Simulation summary

Cr2RuC2 [Cmcm]
functional: r²SCAN
volume per atom: 9.9 Å³ per atom

ThBrF3 [Pnma]
functional: an optimally tuned hybrid with spin-orbit coupling
calculated bandgap: 7.14 eV

Li2PtSi3 [P63/mmc], anion: Si
functional: r²SCAN
ΔE_rxn for hydrolytic decomposition yielding SiH4: -2.46 eV per H₂O

Nd3CuAl5 [P2/m]
functional: r²SCAN
remark: 4f levels left out
calculated bandgap: 0.00 eV

MoSe2: monolayer MoSe2 with 1 F, 2 Mo, 1 O and 2 H added, structure d4f333
functional: PBEsol
E − E_initial: -4.90 eV

ZnSnF4 [C2/c]
functional: r²SCAN
volumetric mass density: 5.12 g/cm^3
energy above the convex hull of competing phases: 61 meV/atom
cohesive energy per atom: 3.81 eV/atom

LiReN2 [P63/mmc]
functional: HSE06
calculated bandgap: 0.81 eV

Os(0001) at +1% strain, 400 °C, 10000 Pa
functional: PBE
energy change of the most favourable swap with the second atomic layer: 0.00 eV
E_a(O + H): 1.61 eV
OH + H activation energy (E_a): 0.82 eV
log10(cleaning time/s): -1.27